Relaxed structures from a DFT study of Al(dmap)(CH3) adsorbed on Al/Cu-terminated η2-CuAl(001) (axes b < c < a)

They can include metastable forms and reference structures, such as a clean host or a free molecule. Learned potentials proposed many of the starting structures, and made any amorphous part.

A slab (Al61C6Cu55H15NO), relaxed in rev-vdW-DF2 with the first 80 atoms held:
139
Lattice="11.861 0 0 -5.7262 10.3872 0 0 0 30" pbc="T T F"
Al 3.222 1.439 6
Cu 5.719 1.651 6.026
Al -0.295 3.516 6
Cu 2.202 3.728 6.026
Al 8.048 5.594 6
Cu -1.315 5.806 6.026
Al 4.531 7.671 6
Cu 7.028 7.883 6.026
Al 1.013 9.749 6
Cu 3.511 9.961 6.026
Al 8.217 1.863 6.053
Al 4.699 3.94 6.053
Al 1.182 6.018 6.053
Al -2.335 8.095 6.053
Al 6.008 10.173 6.053
Cu 1.074 1.818 7.314
Cu 9.417 3.895 7.314
Cu 5.9 5.973 7.314
Cu 2.382 8.05 7.314
Cu -1.135 10.128 7.314
Cu 10.333 1.429 7.399
Cu 6.815 3.507 7.399
Cu 3.298 5.584 7.399
Cu -0.219 7.662 7.399
Cu -3.737 9.739 7.399
Al 5.745 1.694 8.638
Al 2.228 3.772 8.638
Al -1.29 5.849 8.638
Al 7.054 7.926 8.638
Al 3.536 10.004 8.638
Al 2.954 0.985 8.86
Al -0.563 3.063 8.86
Al 7.78 5.14 8.86
Al 4.263 7.217 8.86
Al 0.745 9.295 8.86
Al 0.163 0.276 9.083
Al 8.507 2.353 9.083
Al 4.989 4.431 9.083
Al 1.472 6.508 9.083
Al -2.046 8.586 9.083
Cu 7.436 0.541 10.321
Cu 3.919 2.618 10.321
Cu 0.401 4.696 10.321
Cu -3.116 6.773 10.321
Cu 5.227 8.851 10.321
Cu 4.834 0.152 10.406
Cu 1.317 2.229 10.406
Cu -2.201 4.307 10.406
Cu 6.143 6.384 10.406
Cu 2.625 8.462 10.406
Al 9.552 0.107 11.668
Cu 0.189 0.319 11.694
Al 2.686 0.531 11.72
Al 6.035 2.185 11.668
Cu 8.532 2.397 11.694
Al -0.832 2.608 11.72
Al 2.517 4.262 11.668
Cu 5.015 4.474 11.694
Al 7.512 4.686 11.72
Al -1 6.34 11.668
Cu 1.497 6.551 11.694
Al 3.995 6.763 11.72
Al -4.518 8.417 11.668
Cu -2.02 8.629 11.694
Al 0.477 8.841 11.72
Cu 7.404 0.486 12.982
Cu 3.886 2.564 12.982
Cu 0.369 4.641 12.982
Cu -3.148 6.718 12.982
Cu 5.195 8.796 12.982
Cu 4.802 0.097 13.067
Cu 1.284 2.175 13.067
Cu -2.233 4.252 13.067
Cu 6.111 6.33 13.067
Cu 2.593 8.407 13.067
Al 0.214 0.362 14.305
Al 8.557 2.44 14.305
Al 5.04 4.517 14.305
Al 1.523 6.595 14.305
Al -1.995 8.672 14.305
Al 5.774 1.774 14.541
Al 2.263 3.842 14.539
Al 7.095 7.997 14.538
Al 3.59 10.068 14.545
Al -1.268 5.876 14.569
Al 2.991 1.041 14.747
Al 4.294 7.275 14.745
Al -0.512 3.098 14.754
Al 7.786 5.202 14.756
Al 0.794 9.385 14.85
Cu -0.289 7.521 16.019
Cu 10.242 1.31 16.092
Cu 6.757 3.368 16.089
Cu 3.241 5.447 16.064
Cu -3.816 9.618 16.071
Cu 7.687 0.966 16.215
Cu 4.194 3.084 16.193
Cu 0.658 5.168 16.202
Cu -2.828 7.215 16.17
Cu 5.507 9.321 16.203
Al 1.969 7.302 16.992
Al -1.568 9.385 17.002
Al 0.606 1.041 17.105
Al 8.974 3.144 17.129
Al 5.447 5.179 17.11
Cu 3.059 1.182 17.248
Cu 4.394 7.401 17.245
Cu -0.461 3.266 17.257
Al 2.004 3.429 17.331
Cu 7.911 5.326 17.263
Al 6.863 7.557 17.318
Al 5.534 1.353 17.368
Al 3.332 9.651 17.366
Al -1.442 5.593 17.532
Cu 0.815 9.435 17.496
O -1.049 6.443 19.184
Al 0.183 7.884 19.288
H -2.845 8.613 19.556
H 2.274 6.425 19.778
H -2.049 10.185 19.835
H -2.933 6.386 20.027
H -2.07 4.074 20.135
C -1.886 6.223 20.349
C -2.331 9.233 20.306
C 1.7 7.16 20.371
H 2.416 7.954 20.64
N -1.118 8.541 20.8
C -1.732 4.807 20.88
H -0.677 4.6 21.116
H -3.025 9.428 21.144
H -0.104 10.334 21.243
H 1.399 6.635 21.295
C -1.489 7.245 21.421
H -2.338 4.677 21.791
C -0.414 9.417 21.763
H -0.612 6.88 21.974
H -2.318 7.386 22.139
H 0.477 8.902 22.144
H -1.079 9.681 22.603

A slab (Al61C6Cu55H15NO), relaxed in rev-vdW-DF2 with the first 80 atoms held:
139
Lattice="11.861 0 0 -5.7262 10.3872 0 0 0 30" pbc="T T F"
Al 3.222 1.439 6
Cu 5.719 1.651 6.026
Al -0.295 3.516 6
Cu 2.202 3.728 6.026
Al 8.048 5.594 6
Cu -1.315 5.806 6.026
Al 4.531 7.671 6
Cu 7.028 7.883 6.026
Al 1.013 9.749 6
Cu 3.511 9.961 6.026
Al 8.217 1.863 6.053
Al 4.699 3.94 6.053
Al 1.182 6.018 6.053
Al -2.335 8.095 6.053
Al 6.008 10.173 6.053
Cu 1.074 1.818 7.314
Cu 9.417 3.895 7.314
Cu 5.9 5.973 7.314
Cu 2.382 8.05 7.314
Cu -1.135 10.128 7.314
Cu 10.333 1.429 7.399
Cu 6.815 3.507 7.399
Cu 3.298 5.584 7.399
Cu -0.219 7.662 7.399
Cu -3.737 9.739 7.399
Al 5.745 1.694 8.638
Al 2.228 3.772 8.638
Al -1.29 5.849 8.638
Al 7.054 7.926 8.638
Al 3.536 10.004 8.638
Al 2.954 0.985 8.86
Al -0.563 3.063 8.86
Al 7.78 5.14 8.86
Al 4.263 7.217 8.86
Al 0.745 9.295 8.86
Al 0.163 0.276 9.083
Al 8.507 2.353 9.083
Al 4.989 4.431 9.083
Al 1.472 6.508 9.083
Al -2.046 8.586 9.083
Cu 7.436 0.541 10.321
Cu 3.919 2.618 10.321
Cu 0.401 4.696 10.321
Cu -3.116 6.773 10.321
Cu 5.227 8.851 10.321
Cu 4.834 0.152 10.406
Cu 1.317 2.229 10.406
Cu -2.201 4.307 10.406
Cu 6.143 6.384 10.406
Cu 2.625 8.462 10.406
Al 9.552 0.107 11.668
Cu 0.189 0.319 11.694
Al 2.686 0.531 11.72
Al 6.035 2.185 11.668
Cu 8.532 2.397 11.694
Al -0.832 2.608 11.72
Al 2.517 4.262 11.668
Cu 5.015 4.474 11.694
Al 7.512 4.686 11.72
Al -1 6.34 11.668
Cu 1.497 6.551 11.694
Al 3.995 6.763 11.72
Al -4.518 8.417 11.668
Cu -2.02 8.629 11.694
Al 0.477 8.841 11.72
Cu 7.404 0.486 12.982
Cu 3.886 2.564 12.982
Cu 0.369 4.641 12.982
Cu -3.148 6.718 12.982
Cu 5.195 8.796 12.982
Cu 4.802 0.097 13.067
Cu 1.284 2.175 13.067
Cu -2.233 4.252 13.067
Cu 6.111 6.33 13.067
Cu 2.593 8.407 13.067
Al 0.214 0.362 14.305
Al 8.557 2.44 14.305
Al 5.04 4.517 14.305
Al 1.523 6.595 14.305
Al -1.995 8.672 14.305
Al 5.792 1.774 14.523
Al -1.251 5.914 14.529
Al 7.094 7.992 14.528
Al 3.572 10.062 14.536
Al 2.243 3.8 14.607
Al 3.012 1.009 14.743
Al -0.58 3.123 14.736
Al 7.803 5.184 14.744
Al 4.293 7.261 14.741
Al 0.772 9.351 14.759
Cu 10.244 1.292 16.061
Cu 4.164 3.06 16.145
Cu 6.699 3.396 16.09
Cu 3.258 5.438 16.068
Cu -0.307 7.528 16.065
Cu -3.825 9.597 16.073
Cu 7.693 0.979 16.16
Cu 0.664 5.136 16.173
Cu -2.864 7.209 16.165
Cu 5.492 9.298 16.176
Al 1.917 7.249 17.037
Al 0.604 1.044 17.102
Al 8.908 3.071 17.111
Al -1.623 9.309 17.122
Cu 3.051 1.146 17.23
Cu -0.499 3.229 17.239
Cu 7.858 5.291 17.24
Cu 4.359 7.371 17.235
Al 5.523 1.327 17.288
Al -1.519 5.47 17.31
Al 6.786 7.477 17.256
Cu 0.84 9.457 17.268
Al 3.318 9.629 17.32
Al 1.974 3.473 17.53
Al 5.34 5.021 17.474
O 4.952 4.536 19.28
Al 3.453 3.449 19.598
H 3.018 6.498 19.611
H 7.471 5.316 19.975
H 1.405 5.853 20.011
H 5.276 6.45 19.986
H 4.562 1.204 20.272
C 5.346 5.413 20.369
C 2.386 6.121 20.428
C 3.897 1.915 20.786
C 6.771 5.124 20.803
H 2.984 1.349 21.04
N 3 4.918 21.034
H 6.871 4.07 21.107
H 2.264 6.915 21.187
C 4.364 5.218 21.535
H 4.394 2.187 21.734
H 1.155 4.143 21.686
H 7.054 5.77 21.65
C 2.128 4.416 22.116
H 4.682 4.36 22.147
H 4.356 6.117 22.179
H 2.579 3.527 22.573
H 1.977 5.192 22.885

A slab (Al61C6Cu55H15NO), relaxed in rev-vdW-DF2 with the first 80 atoms held:
139
Lattice="11.861 0 0 -5.7262 10.3872 0 0 0 30" pbc="T T F"
Al 3.222 1.439 6
Cu 5.719 1.651 6.026
Al -0.295 3.516 6
Cu 2.202 3.728 6.026
Al 8.048 5.594 6
Cu -1.315 5.806 6.026
Al 4.531 7.671 6
Cu 7.028 7.883 6.026
Al 1.013 9.749 6
Cu 3.511 9.961 6.026
Al 8.217 1.863 6.053
Al 4.699 3.94 6.053
Al 1.182 6.018 6.053
Al -2.335 8.095 6.053
Al 6.008 10.173 6.053
Cu 1.074 1.818 7.314
Cu 9.417 3.895 7.314
Cu 5.9 5.973 7.314
Cu 2.382 8.05 7.314
Cu -1.135 10.128 7.314
Cu 10.333 1.429 7.399
Cu 6.815 3.507 7.399
Cu 3.298 5.584 7.399
Cu -0.219 7.662 7.399
Cu -3.737 9.739 7.399
Al 5.745 1.694 8.638
Al 2.228 3.772 8.638
Al -1.29 5.849 8.638
Al 7.054 7.926 8.638
Al 3.536 10.004 8.638
Al 2.954 0.985 8.86
Al -0.563 3.063 8.86
Al 7.78 5.14 8.86
Al 4.263 7.217 8.86
Al 0.745 9.295 8.86
Al 0.163 0.276 9.083
Al 8.507 2.353 9.083
Al 4.989 4.431 9.083
Al 1.472 6.508 9.083
Al -2.046 8.586 9.083
Cu 7.436 0.541 10.321
Cu 3.919 2.618 10.321
Cu 0.401 4.696 10.321
Cu -3.116 6.773 10.321
Cu 5.227 8.851 10.321
Cu 4.834 0.152 10.406
Cu 1.317 2.229 10.406
Cu -2.201 4.307 10.406
Cu 6.143 6.384 10.406
Cu 2.625 8.462 10.406
Al 9.552 0.107 11.668
Cu 0.189 0.319 11.694
Al 2.686 0.531 11.72
Al 6.035 2.185 11.668
Cu 8.532 2.397 11.694
Al -0.832 2.608 11.72
Al 2.517 4.262 11.668
Cu 5.015 4.474 11.694
Al 7.512 4.686 11.72
Al -1 6.34 11.668
Cu 1.497 6.551 11.694
Al 3.995 6.763 11.72
Al -4.518 8.417 11.668
Cu -2.02 8.629 11.694
Al 0.477 8.841 11.72
Cu 7.404 0.486 12.982
Cu 3.886 2.564 12.982
Cu 0.369 4.641 12.982
Cu -3.148 6.718 12.982
Cu 5.195 8.796 12.982
Cu 4.802 0.097 13.067
Cu 1.284 2.175 13.067
Cu -2.233 4.252 13.067
Cu 6.111 6.33 13.067
Cu 2.593 8.407 13.067
Al 0.214 0.362 14.305
Al 8.557 2.44 14.305
Al 5.04 4.517 14.305
Al 1.523 6.595 14.305
Al -1.995 8.672 14.305
Al 5.764 1.757 14.546
Al 2.267 3.84 14.533
Al -1.251 5.915 14.539
Al 7.097 7.989 14.537
Al 3.605 10.092 14.49
Al 2.958 1.043 14.737
Al -0.537 3.116 14.767
Al 7.816 5.196 14.768
Al 4.289 7.282 14.762
Al 0.816 9.341 14.804
Cu 10.242 1.286 16.087
Cu 6.736 3.364 16.074
Cu 3.212 5.455 16.066
Cu -0.287 7.525 16.06
Cu -3.816 9.601 16.073
Cu 7.666 0.983 16.152
Cu 4.19 3.071 16.192
Cu 0.662 5.131 16.188
Cu -2.84 7.232 16.21
Cu 5.494 9.29 16.18
Al -1.559 9.386 17.04
Al 0.598 1.002 17.117
Al 8.932 3.078 17.125
Al 5.429 5.176 17.082
Cu 3.055 1.158 17.233
Al 1.884 7.201 17.181
Al 3.295 9.591 17.235
Cu -0.47 3.218 17.278
Al 2.009 3.386 17.317
Cu 7.882 5.307 17.276
Al -1.509 5.467 17.326
Cu 4.351 7.377 17.275
Al 6.829 7.552 17.325
Cu 0.856 9.431 17.357
Al 5.535 1.408 17.466
O 5.963 1.574 19.307
Al 1.176 10.337 19.528
H -1.949 9.991 19.769
H 3.995 1.776 19.915
H 4.935 4.038 19.86
H 9.279 0.814 19.988
H -1.304 8.378 20.17
C 5.01 1.933 20.333
C 8.548 0.256 20.599
C -1.51 9.38 20.571
C 5.169 3.392 20.72
H 3.317 9.702 20.893
H 6.202 3.598 21.037
N -0.244 9.987 21.048
H -2.232 9.306 21.404
H 8.392 0.854 21.515
C 5.249 0.995 21.519
H 4.479 3.654 21.537
H 0.519 8.147 21.741
H 6.153 1.313 22.061
C 0.307 9.15 22.137
H 4.393 1.026 22.219
H 1.238 9.591 22.509
H -0.42 9.063 22.963

A slab (Al61C6Cu55H15NO), relaxed in rev-vdW-DF2 with the first 80 atoms held:
139
Lattice="11.861 0 0 -5.7262 10.3872 0 0 0 30" pbc="T T F"
Al 3.222 1.439 6
Cu 5.719 1.651 6.026
Al -0.295 3.516 6
Cu 2.202 3.728 6.026
Al 8.048 5.594 6
Cu -1.315 5.806 6.026
Al 4.531 7.671 6
Cu 7.028 7.883 6.026
Al 1.013 9.749 6
Cu 3.511 9.961 6.026
Al 8.217 1.863 6.053
Al 4.699 3.94 6.053
Al 1.182 6.018 6.053
Al -2.335 8.095 6.053
Al 6.008 10.173 6.053
Cu 1.074 1.818 7.314
Cu 9.417 3.895 7.314
Cu 5.9 5.973 7.314
Cu 2.382 8.05 7.314
Cu -1.135 10.128 7.314
Cu 10.333 1.429 7.399
Cu 6.815 3.507 7.399
Cu 3.298 5.584 7.399
Cu -0.219 7.662 7.399
Cu -3.737 9.739 7.399
Al 5.745 1.694 8.638
Al 2.228 3.772 8.638
Al -1.29 5.849 8.638
Al 7.054 7.926 8.638
Al 3.536 10.004 8.638
Al 2.954 0.985 8.86
Al -0.563 3.063 8.86
Al 7.78 5.14 8.86
Al 4.263 7.217 8.86
Al 0.745 9.295 8.86
Al 0.163 0.276 9.083
Al 8.507 2.353 9.083
Al 4.989 4.431 9.083
Al 1.472 6.508 9.083
Al -2.046 8.586 9.083
Cu 7.436 0.541 10.321
Cu 3.919 2.618 10.321
Cu 0.401 4.696 10.321
Cu -3.116 6.773 10.321
Cu 5.227 8.851 10.321
Cu 4.834 0.152 10.406
Cu 1.317 2.229 10.406
Cu -2.201 4.307 10.406
Cu 6.143 6.384 10.406
Cu 2.625 8.462 10.406
Al 9.552 0.107 11.668
Cu 0.189 0.319 11.694
Al 2.686 0.531 11.72
Al 6.035 2.185 11.668
Cu 8.532 2.397 11.694
Al -0.832 2.608 11.72
Al 2.517 4.262 11.668
Cu 5.015 4.474 11.694
Al 7.512 4.686 11.72
Al -1 6.34 11.668
Cu 1.497 6.551 11.694
Al 3.995 6.763 11.72
Al -4.518 8.417 11.668
Cu -2.02 8.629 11.694
Al 0.477 8.841 11.72
Cu 7.404 0.486 12.982
Cu 3.886 2.564 12.982
Cu 0.369 4.641 12.982
Cu -3.148 6.718 12.982
Cu 5.195 8.796 12.982
Cu 4.802 0.097 13.067
Cu 1.284 2.175 13.067
Cu -2.233 4.252 13.067
Cu 6.111 6.33 13.067
Cu 2.593 8.407 13.067
Al 0.214 0.362 14.305
Al 8.557 2.44 14.305
Al 5.04 4.517 14.305
Al 1.523 6.595 14.305
Al -1.995 8.672 14.305
Al 5.782 1.759 14.529
Al 2.268 3.834 14.527
Al 7.104 8.009 14.521
Al 3.569 10.065 14.533
Al -1.274 5.877 14.615
Al 2.977 1.024 14.741
Al -0.508 3.076 14.733
Al 7.764 5.195 14.728
Al 0.771 9.339 14.743
Al 4.298 7.267 14.758
Cu 10.248 1.287 16.061
Cu 6.733 3.359 16.07
Cu 0.647 5.129 16.139
Cu 3.216 5.446 16.063
Cu -2.853 7.193 16.135
Cu -0.336 7.562 16.09
Cu -3.778 9.581 16.105
Cu 7.696 0.984 16.177
Cu 4.175 3.053 16.166
Cu 5.483 9.286 16.155
Al 0.591 0.985 17.095
Al 8.958 3.106 17.111
Al 5.412 5.146 17.114
Al 1.89 7.232 17.078
Cu 3.041 1.137 17.234
Cu -0.458 3.206 17.232
Cu 7.872 5.296 17.21
Cu 0.832 9.447 17.238
Al 5.481 1.249 17.261
Al 1.997 3.404 17.31
Cu 4.353 7.374 17.266
Al 6.834 7.542 17.269
Al 3.307 9.619 17.308
Al -1.691 9.212 17.479
Al -1.462 5.495 17.556
O -1.789 8.622 19.286
Al -0.926 6.968 19.565
H 2.915 0.754 19.756
H 7.879 6.62 19.842
H 1.584 7.571 19.944
H -3.768 8.857 19.855
C -2.758 9.037 20.279
H 8.493 5.07 20.431
C 3.117 0.119 20.633
C 0.766 7.205 20.584
C 8.292 6.11 20.722
H 4.139 0.328 20.983
H 1.113 6.255 21.026
N -2.305 6.752 21.151
H 2.399 0.393 21.423
H 0.671 7.944 21.401
H 7.554 6.134 21.545
C -2.534 8.171 21.519
H -1.519 4.973 21.966
H -1.629 8.524 22.038
H -3.391 8.261 22.213
C -1.747 5.996 22.293
H -0.824 6.474 22.64
H -2.477 5.954 23.12

A slab (Al61C6Cu55H15NO), relaxed in rev-vdW-DF2 with the first 80 atoms held:
139
Lattice="11.861 0 0 -5.7262 10.3872 0 0 0 30" pbc="T T F"
Al 3.222 1.439 6
Cu 5.719 1.651 6.026
Al -0.295 3.516 6
Cu 2.202 3.728 6.026
Al 8.048 5.594 6
Cu -1.315 5.806 6.026
Al 4.531 7.671 6
Cu 7.028 7.883 6.026
Al 1.013 9.749 6
Cu 3.511 9.961 6.026
Al 8.217 1.863 6.053
Al 4.699 3.94 6.053
Al 1.182 6.018 6.053
Al -2.335 8.095 6.053
Al 6.008 10.173 6.053
Cu 1.074 1.818 7.314
Cu 9.417 3.895 7.314
Cu 5.9 5.973 7.314
Cu 2.382 8.05 7.314
Cu -1.135 10.128 7.314
Cu 10.333 1.429 7.399
Cu 6.815 3.507 7.399
Cu 3.298 5.584 7.399
Cu -0.219 7.662 7.399
Cu -3.737 9.739 7.399
Al 5.745 1.694 8.638
Al 2.228 3.772 8.638
Al -1.29 5.849 8.638
Al 7.054 7.926 8.638
Al 3.536 10.004 8.638
Al 2.954 0.985 8.86
Al -0.563 3.063 8.86
Al 7.78 5.14 8.86
Al 4.263 7.217 8.86
Al 0.745 9.295 8.86
Al 0.163 0.276 9.083
Al 8.507 2.353 9.083
Al 4.989 4.431 9.083
Al 1.472 6.508 9.083
Al -2.046 8.586 9.083
Cu 7.436 0.541 10.321
Cu 3.919 2.618 10.321
Cu 0.401 4.696 10.321
Cu -3.116 6.773 10.321
Cu 5.227 8.851 10.321
Cu 4.834 0.152 10.406
Cu 1.317 2.229 10.406
Cu -2.201 4.307 10.406
Cu 6.143 6.384 10.406
Cu 2.625 8.462 10.406
Al 9.552 0.107 11.668
Cu 0.189 0.319 11.694
Al 2.686 0.531 11.72
Al 6.035 2.185 11.668
Cu 8.532 2.397 11.694
Al -0.832 2.608 11.72
Al 2.517 4.262 11.668
Cu 5.015 4.474 11.694
Al 7.512 4.686 11.72
Al -1 6.34 11.668
Cu 1.497 6.551 11.694
Al 3.995 6.763 11.72
Al -4.518 8.417 11.668
Cu -2.02 8.629 11.694
Al 0.477 8.841 11.72
Cu 7.404 0.486 12.982
Cu 3.886 2.564 12.982
Cu 0.369 4.641 12.982
Cu -3.148 6.718 12.982
Cu 5.195 8.796 12.982
Cu 4.802 0.097 13.067
Cu 1.284 2.175 13.067
Cu -2.233 4.252 13.067
Cu 6.111 6.33 13.067
Cu 2.593 8.407 13.067
Al 0.214 0.362 14.305
Al 8.557 2.44 14.305
Al 5.04 4.517 14.305
Al 1.523 6.595 14.305
Al -1.995 8.672 14.305
Al 5.787 1.757 14.542
Al 2.3 3.859 14.484
Al -1.271 5.916 14.544
Al 7.095 7.993 14.533
Al 3.57 10.068 14.545
Al 7.787 5.194 14.733
Al 2.98 1.052 14.764
Al -0.498 3.11 14.802
Al 4.296 7.271 14.766
Al 0.777 9.351 14.774
Cu 10.259 1.298 16.058
Cu 6.743 3.369 16.077
Cu 0.632 5.137 16.135
Cu 3.213 5.44 16.079
Cu -0.305 7.517 16.096
Cu -3.821 9.61 16.064
Cu 7.712 1.003 16.213
Cu 4.185 3.063 16.193
Cu -2.844 7.226 16.195
Cu 5.49 9.29 16.184
Al 1.928 7.282 17.04
Al 8.983 3.135 17.105
Al 5.429 5.165 17.108
Al -1.606 9.342 17.08
Al 0.57 0.967 17.174
Al 1.966 3.349 17.22
Cu 7.887 5.309 17.22
Cu 3.038 1.148 17.279
Al 5.519 1.326 17.333
Cu 4.367 7.38 17.28
Al 6.843 7.545 17.319
Cu 0.849 9.473 17.284
Al 3.331 9.646 17.348
Cu -0.451 3.208 17.351
Al -1.485 5.578 17.475
O -1.189 5.627 19.338
H 1.759 5.674 19.323
Al -0.728 3.82 19.625
H 0.146 7.185 19.633
H -2.136 8.125 19.786
H 2.544 4.193 19.916
C 1.985 5.089 20.224
C -0.63 6.635 20.202
H 8.994 2.706 20.465
C -1.699 7.612 20.655
N 0.735 4.68 20.905
H 2.614 5.694 20.901
C 9.96 2.927 20.952
H -2.507 7.083 21.182
H 10.368 1.956 21.282
H -1.268 8.378 21.319
C -0.005 5.884 21.38
H 1.572 2.896 21.659
H 9.731 3.52 21.855
C 1.079 3.799 22.044
H -0.805 5.533 22.05
H 0.67 6.545 21.955
H 0.167 3.508 22.576
H 1.765 4.315 22.736
